First-principles data

compound	symmetry	system	method	remark	result
Mg3Pd2Ag3	P-62m	neutral Ag vacancy, 24-atom cell	MS-B86bl	-	DOS within ~0.4 eV of EF 0.318 states/eV per atom
orthorhombic AgInBi	No. 71	(001) surface plane, 11.7 Å thin film	vdW-DF3-opt1	doubtful: it includes the strain energy of another functional's geometry	surface energy γ 0.84 J/m²
rhombohedral KIrS₂	No. 160	-	r2SCAN-L	doubtful: it includes the strain energy of another functional's geometry	ΔHf -0.84 eV atom⁻¹
trigonal RbScHgBr₆	No. 149	(112̄0) surface plane, 14.1 Å thin film	optPBE-vdW	-	calculated energy gap 2.38 eV
Al3BP3As	Pmm2	Sb substituting for As, 1 in 4	r2SCAN	-	cell parameter a 3.731 Å; lattice parameter b 7.570 Å; c 5.364 Å; average of the 4 shortest interatomic distances from the doping site 2.550 Å; lattice volume change on a per-atom basis 1.640 %
triclinic In₅GaAl₃As₉	No. 1	middle dopant pair	PBEsol	doubtful: the reference from which the result counts may be unsound	defect–defect interaction energy (negative if attractive) 0.078 eV
Rb2Se5	C2/m	-	WC	-	electron effective mass m* 0.29 m_0
trigonal Mn₆BGe₂	No. 157	neutral Mn antisite on the Ge site (Mn_Ge), calculated in a cell of 27 atoms	HSE06	-	DOS within ~0.4 eV of EF 0.329 states/eV per atom; near-EF spin polarization -51.81 %; total magnetization of the cell 66.48 μ_B; maximum atom-resolved spin moment 4.038 μ_B
monoclinic AuZn₅	No. 11	(010) surface plane, 12.0 Å thin film	r2SCAN+SOC	-	electron work function 4.09 eV
V4N2PAs	P-6m2	O substituting for N, 1 in 8	r2SCAN	-	cell parameter a 3.075 Å; c 11.06 Å; average of the 6 shortest interatomic distances from the doping site 2.112 Å; lattice volume change on a per-atom basis 0.491 %
rhombohedral ordered Cd₀.₈₇₅Zn₀.₁₂₅S₀.₈₇₅Te₀.₁₂₅	No. 160	Cd-site Ga (Ga_Cd) (site 4 of 7), substituted fraction x = 1/21	r2SCAN+D3(BJ)	-	calculated energy separation between the highest filled and lowest empty states 0.000 eV
tetragonal Zr₂Ni₂Li	No. 127	-	PBEsol	-	volume per atom 16.3 Å3/atom
HfFeP	Pnma	As substituting for P, 1 in 8	r2SCAN	-	cell parameter a 6.238 Å; lattice parameter b 3.733 Å; c 6.995 Å; average of the 9 shortest interatomic distances from the doping site 2.563 Å; lattice volume change on a per-atom basis 1.177 %
LaPd4Al	Cmmm	neutral La interstitial, 36-atom cell, from the pure elements	TM	doubtful: it includes the strain energy of another functional's geometry	energy of formation 1.64 eV
orthorhombic Ti₂In₂AgAl₃	No. 47	-	r2SCAN-L	-	calculated energy gap 0.00 eV
orthorhombic AgPSe	No. 62	-	PBEsol	-	volume per atom 22.0 Å3/atom
orthorhombic La₂PtCuGe₄	No. 38	(010) surface plane, 4.3 Å thin film	HSE06	doubtful: it includes the strain energy of another functional's geometry	surface energy γ 1.09 J/m²
Zn₃In	-	(001)-oriented slab, slab thickness of about 8 Å	HSE12s	-	DOS within ~0.2 eV of EF 0.269 states/eV per atom
monoclinic Ni₂AuAgSn₄	No. 12	neutral vacancy on the Sn sublattice (V_Sn) (next to 1 Ag, 2 Au and 3 Ni), 32-atom host supercell, chemical potentials taken from the elemental phases	HSE06	doubtful: it includes the strain energy of another functional's geometry	energy of formation 2.18 eV
monoclinic ordered PbS₀.₂₅Se₀.₂₅Te₀.₅	No. 12	-	r2SCAN	doubtful	hole eff. mass (directional harmonic avg.) 0.136 m_0
ZrSnS4	C2/c	-	GLLB-SC	-	hole eff. mass (directional harmonic avg.) 1.129 m_0
trigonal FeCo₃Pd₂	No. 156	(112̄0) surface plane, 3.9 Å thin film	HSE06	-	calculated energy gap 0.00 eV
monoclinic CoPt₂Ge₄	No. 12	(110) surface plane, 9.5 Å thin film	HSE06	-	calculated energy gap 0.00 eV
rhombohedral La₃Y₃ScSe₈	No. 166	neutral Y antisite on the La site (Y_La), calculated in a cell of 30 atoms	r2SCAN+SOC	-	DOS within ~0.4 eV of EF 0.513 states/eV per atom